[r²SCAN+rVV10] Gd2NBr3 in P-1, 155Gd Mössbauer spectrum: mean isomer shift δ with respect to a source in SmPd3 = 0.53 mm/s
[DFT-r2SCAN] Gd3Fe4CmO12 in Pm, 155Gd Mössbauer spectrum: mean isomer shift δ with respect to a source in SmPd3 = 0.55 mm/s
[DFT-r2SCAN] gadolinium iron phosphide Gd2Fe12P7 in Pm, 155Gd Mössbauer spectrum: mean isomer shift δ with respect to a source in SmPd3 = 0.53 mm/s
[DFT-r2SCAN] K2Na2Gd4Nb2O13 in C2/c, 155Gd Mössbauer spectrum: mean isomer shift δ with respect to a source in SmPd3 = 0.55 mm/s
[DFT-r2SCAN] Gd4Al4O11 in P1, 155Gd Mössbauer spectrum: mean isomer shift δ with respect to a source in SmPd3 = 0.58 mm/s
[DFT-r2SCAN] Gd5O4(SeO3)2Br3 in C2/m, 155Gd Mössbauer spectrum: mean isomer shift δ with respect to a source in SmPd3 = 0.55 mm/s
[DFT-r2SCAN] cuspidine-type Gd4Ga2O9, 155Gd Mössbauer spectrum: mean isomer shift δ with respect to a source in SmPd3 = 0.53 mm/s
[DFT-r2SCAN] gadolinium nickel silicide Gd3NiSi2 in Pnma, 155Gd Mössbauer spectrum: mean isomer shift δ with respect to a source in SmPd3 = 0.36 mm/s
[r²SCAN+rVV10] gadolinium rhodium chloride Gd6RhCl10 in P-1, 155Gd Mössbauer spectrum: mean isomer shift δ with respect to a source in SmPd3 = 0.54 mm/s
[DFT-r2SCAN] Gd5O4(TeO3)2Br3 in C2/m, 155Gd Mössbauer spectrum: mean isomer shift δ with respect to a source in SmPd3 = 0.54 mm/s
[r²SCAN+rVV10] calcium gadolinium telluride CaGd2Te4 in P2/m, 155Gd Mössbauer spectrum: mean isomer shift δ with respect to a source in SmPd3 = 0.54 mm/s
[DFT-r2SCAN] Gd3Zn11 intermetallic in Immm, 155Gd Mössbauer spectrum: mean isomer shift δ with respect to a source in SmPd3 = 0.46 mm/s